First-principles data

orthorhombic Pt2Ta (001) surface (space group Cmcm), 11.8 Å film by MS-PBEl (remark: doubtful: it includes the strain energy of another functional's geometry) -> surface energy γ 1.9 J m-2